{"formula": "AuInSb", "sg": "P3m1", "xc": "r2SCAN+rVV10", "permittivity at 633 nm (ε1)": -26, "permittivity at 633 nm (ε2)": 27}
{"formula": "Ti4Mn3Cu", "sg": "Pmmm", "xc": "DFT (r2SCAN)", "permittivity at 633 nm (ε1)": -0.09, "permittivity at 633 nm (ε2)": 14}
{"formula": "Ti3CN2", "sg": "Immm", "xc": "DFT (r2SCAN)", "permittivity at 633 nm (ε1)": -0.04, "permittivity at 633 nm (ε2)": 4.3}
{"formula": "monoclinic BaPd4Ge", "sg": "C2/m, no. 12", "xc": "DFT (r2SCAN)", "permittivity at 633 nm (ε1)": -1.4, "permittivity at 633 nm (ε2)": 15}